DFT results

With r²SCAN+rVV10, we obtain for Na2InGaGe4N8 (P1) a ρ of 5.35 g cm⁻³, a decomposition energy ΔEd (compound minus competing phases) of 36 meV atom⁻¹ and an E_coh of 4.28 eV per atom.
With r²SCAN, we obtain for the cadmium titanium nitride Cd4Ti8N7 (R-3m, #166) a ρ of 6.69 g cm⁻³, a decomposition energy ΔEd (compound minus competing phases) of 25 meV atom⁻¹, an E_coh of 5.42 eV per atom and a total DOS at the Fermi energy of 0.43 per eV per atom.
With r²SCAN, we obtain for Cr2MnC2 (Pnma) a ρ of 6.72 g cm⁻³, a decomposition energy ΔEd (compound minus competing phases) of 3 meV atom⁻¹, an E_coh of 5.11 eV per atom and a total DOS at the Fermi energy of 0.38 per eV per atom.
With r²SCAN+rVV10, we obtain for the cesium copper tin sulfide CsCuSnS3 (P222_1, #17) a ρ of 4.57 g cm⁻³, a decomposition energy ΔEd (compound minus competing phases) of 54 meV atom⁻¹ and an E_coh of 3.67 eV per atom.